Calculated properties

According to DFT-r2SCAN, calcium gallate (CaGa2O4) in Ama2 (remark: has imaginary modes) has a largest imaginary phonon frequency of -52 1/cm, an ω_max of 785 1/cm and a highest long-wavelength LO phonon frequency ω_LO of 775 1/cm.

At the DFT-r2SCAN level, CaYAgS3 in C2/m (remark: has imaginary modes) shows a largest imaginary phonon frequency of -28 1/cm, an ω_max of 335 1/cm and a highest long-wavelength LO phonon frequency ω_LO of 335 1/cm.

According to DFT-r2SCAN, potassium superoxide (KO2) in C2/c (remark: has imaginary modes) has a largest imaginary phonon frequency of -58 1/cm and an ω_max of 1202 1/cm.

According to DFT-r2SCAN, Fe2P-type Pt2Ge (remark: has imaginary modes) has a largest imaginary phonon frequency of -24 1/cm and an ω_max of 262 1/cm.

According to DFT-r2SCAN, La(SeO3)2 in C2/c (remark: has imaginary modes) has a largest imaginary phonon frequency of -172 1/cm.

According to r²SCAN+rVV10, Hg4TeSeS2 in I-42m (remark: has imaginary modes) has a largest imaginary phonon frequency of -10 1/cm.

At the DFT-r2SCAN level, BaCaTi2N4 in P4mm (remark: has imaginary modes) shows a largest imaginary phonon frequency of -19 1/cm, an ω_max of 862 1/cm and a highest long-wavelength LO phonon frequency ω_LO of 862 1/cm.

According to r²SCAN+rVV10, Cu2RuO5 in P4mm (remark: has imaginary modes) has a largest imaginary phonon frequency of -19 1/cm, an ω_max of 1029 1/cm and a highest long-wavelength LO phonon frequency ω_LO of 1024 1/cm.

At the DFT-r2SCAN level, SrNb(PO4)2 in C2/m (remark: has imaginary modes) shows a largest imaginary phonon frequency of -53 1/cm, an ω_max of 1200 1/cm and a highest long-wavelength LO phonon frequency ω_LO of 1200 1/cm.

According to DFT-r2SCAN, BaPbF6 in R-3m (remark: has imaginary modes) has a largest imaginary phonon frequency of -63 1/cm and an ω_max of 538 1/cm.

At the r²SCAN+rVV10 level, LaPSe4 in P21/m (remark: has imaginary modes) shows a largest imaginary phonon frequency of -32 1/cm, an ω_max of 486 1/cm and a highest long-wavelength LO phonon frequency ω_LO of 483 1/cm.

At the r²SCAN+rVV10 level, Bi2Se2S in Immm (remark: has imaginary modes) shows a largest imaginary phonon frequency of -30 1/cm, an ω_max of 270 1/cm and a highest long-wavelength LO phonon frequency ω_LO of 270 1/cm.

According to DFT-r2SCAN, NaCr5Se8 in C2/m (remark: has imaginary modes) has a largest imaginary phonon frequency of -75 1/cm.

At the r²SCAN+U level, CaGa2MoO6 in C2/c (remark: has imaginary modes) shows a largest imaginary phonon frequency of -53 1/cm, an ω_max of 802 1/cm and a highest long-wavelength LO phonon frequency ω_LO of 793 1/cm.

According to r²SCAN+rVV10, C6H14Cl6N2Pt in R-3m (remark: has imaginary modes) has a largest imaginary phonon frequency of -19 1/cm, an ω_max of 3295 1/cm and a highest long-wavelength LO phonon frequency ω_LO of 3295 1/cm.

According to r²SCAN+rVV10, BaAuScTe3 in P21/m (remark: has imaginary modes) has a largest imaginary phonon frequency of -6 1/cm, an ω_max of 242 1/cm and a highest long-wavelength LO phonon frequency ω_LO of 242 1/cm.

At the r²SCAN+U level, BaLa2CoO5 in Immm (remark: has imaginary modes) shows a largest imaginary phonon frequency of -60 1/cm, an ω_max of 696 1/cm and a highest long-wavelength LO phonon frequency ω_LO of 696 1/cm.

According to r²SCAN+rVV10, LaMg3As3 in P63/mmc (remark: has imaginary modes) has a largest imaginary phonon frequency of -43 1/cm, an ω_max of 359 1/cm and a highest long-wavelength LO phonon frequency ω_LO of 359 1/cm.

According to DFT-r2SCAN, GdLuO3 in Pnma (remark: has imaginary modes) has a largest imaginary phonon frequency of -44 1/cm and an ω_max of 645 1/cm.

At the r²SCAN+rVV10 level, TlPbYCl6 in P-31c (remark: has imaginary modes) shows a largest imaginary phonon frequency of -28 1/cm, an ω_max of 281 1/cm and a highest long-wavelength LO phonon frequency ω_LO of 281 1/cm.

At the r²SCAN+U level, SrNiTi(PO4)3 in R3 (remark: has imaginary modes) shows a largest imaginary phonon frequency of -24 1/cm.

At the DFT-r2SCAN level, Bi3AuO6 in P2/m (remark: has imaginary modes) shows a largest imaginary phonon frequency of -89 1/cm, an ω_max of 613 1/cm and a highest long-wavelength LO phonon frequency ω_LO of 610 1/cm.

According to DFT-r2SCAN, BaHfF6 in R-3m (remark: has imaginary modes) has a largest imaginary phonon frequency of -56 1/cm and an ω_max of 609 1/cm.

According to r²SCAN+U+rVV10, MnInF3 in P-1 (remark: has imaginary modes) has a largest imaginary phonon frequency of -40 1/cm, an ω_max of 417 1/cm and a highest long-wavelength LO phonon frequency ω_LO of 413 1/cm.

At the DFT-r2SCAN level, CaAg2GeS4 in I222 (remark: has imaginary modes) shows a largest imaginary phonon frequency of -61 1/cm, an ω_max of 407 1/cm and a highest long-wavelength LO phonon frequency ω_LO of 407 1/cm.

At the DFT-r2SCAN level, Ba2TmNbO6 in Fm-3m (remark: has imaginary modes) shows a largest imaginary phonon frequency of -39 1/cm and an ω_max of 811 1/cm.

At the DFT-r2SCAN level, barium bismuthate (BaBiO3) in Imma (remark: has imaginary modes) shows a largest imaginary phonon frequency of -446 1/cm.

According to r²SCAN+rVV10, GeS in Imm2 (remark: has imaginary modes) has a largest imaginary phonon frequency of -33 1/cm, an ω_max of 341 1/cm and a highest long-wavelength LO phonon frequency ω_LO of 339 1/cm.

At the DFT-r2SCAN level, lanthanum scandate (LaScO3) in R-3c (remark: has imaginary modes) shows a largest imaginary phonon frequency of -42 1/cm and an ω_max of 697 1/cm.

According to r²SCAN+U, Co2FeF8 in Fmm2 (remark: has imaginary modes) has a largest imaginary phonon frequency of -53 1/cm, an ω_max of 616 1/cm and a highest long-wavelength LO phonon frequency ω_LO of 616 1/cm.

At the r²SCAN+rVV10 level, ZnSb2F8 in C2/m (remark: has imaginary modes) shows a largest imaginary phonon frequency of -23 1/cm, an ω_max of 596 1/cm and a highest long-wavelength LO phonon frequency ω_LO of 596 1/cm.

According to DFT-r2SCAN, aluminum fluoride (AlF3) in Cmmm (remark: has imaginary modes) has a largest imaginary phonon frequency of -51 1/cm, an ω_max of 807 1/cm and a highest long-wavelength LO phonon frequency ω_LO of 807 1/cm.